First-principles data

Calculations on A15 Ta3Pt with r²SCAN yield an optical reflectivity R at 450 nm of 67 %, an optical reflectivity R at 550 nm of 62 %, an optical reflectivity R at 633 nm of 62 % and an optical reflectivity R at 650 nm of 62 %.

Calculations on MgIrSi2 (Cmcm) with r²SCAN yield an optical reflectivity R at 450 nm of 48 %, an optical reflectivity R at 550 nm of 40 %, an optical reflectivity R at 633 nm of 38 % and an optical reflectivity R at 650 nm of 39 %.

Calculations on Pd4Zn3Al2 (C2/m) with r²SCAN yield an optical reflectivity R at 450 nm of 38 %, an optical reflectivity R at 550 nm of 65 %, an optical reflectivity R at 633 nm of 70 % and an optical reflectivity R at 650 nm of 71 %.

With r²SCAN, we obtain for C15 EuPt2 an optical reflectivity R at 450 nm of 56 %, an optical reflectivity R at 550 nm of 59 %, an optical reflectivity R at 633 nm of 61 % and an optical reflectivity R at 650 nm of 61 %.

With r²SCAN, we obtain for Ba2IrIn6 (P-3m1) an optical reflectivity R at 450 nm of 53 %, an optical reflectivity R at 550 nm of 59 %, an optical reflectivity R at 633 nm of 61 % and an optical reflectivity R at 650 nm of 62 %.

Calculations on Ca2NiRh3Ga4 (P-4m2) with r²SCAN yield an optical reflectivity R at 450 nm of 55 %, an optical reflectivity R at 550 nm of 61 %, an optical reflectivity R at 633 nm of 65 % and an optical reflectivity R at 650 nm of 66 %.

Calculations on YRuRh2C (P4/mmm) with r²SCAN yield an optical reflectivity R at 450 nm of 49 %, an optical reflectivity R at 550 nm of 51 %, an optical reflectivity R at 633 nm of 54 % and an optical reflectivity R at 650 nm of 53 %.

Calculations on BaAgGa2Si (Imm2) with r²SCAN yield an optical reflectivity R at 450 nm of 56 %, an optical reflectivity R at 550 nm of 57 %, an optical reflectivity R at 633 nm of 50 % and an optical reflectivity R at 650 nm of 49 %.

With r²SCAN, we obtain for Pt3Ge2 (Cmcm) an optical reflectivity R at 450 nm of 49 %, an optical reflectivity R at 550 nm of 52 %, an optical reflectivity R at 633 nm of 57 % and an optical reflectivity R at 650 nm of 57 %.

Calculations on Y3MgNi8 (R3m) with r²SCAN yield an optical reflectivity R at 450 nm of 52 %, an optical reflectivity R at 550 nm of 57 %, an optical reflectivity R at 633 nm of 61 % and an optical reflectivity R at 650 nm of 61 %.

Calculations on Zr2Pd9Sn (P4/mmm) with r²SCAN yield an optical reflectivity R at 450 nm of 65 %, an optical reflectivity R at 550 nm of 63 %, an optical reflectivity R at 633 nm of 58 % and an optical reflectivity R at 650 nm of 58 %.

With r²SCAN, we obtain for Pt7Ag6 (R-3m) an optical reflectivity R at 450 nm of 55 %, an optical reflectivity R at 550 nm of 63 %, an optical reflectivity R at 633 nm of 65 % and an optical reflectivity R at 650 nm of 65 %.